[PBEsol+DMFT] AlTiO3 (space group No. 148): long-time d-shell moment in the paramagnet (maximum over sites) = 0.627 μB, maximum instantaneous local moment of a d shell = 1.361 μB, QP mass enhancement = 2.166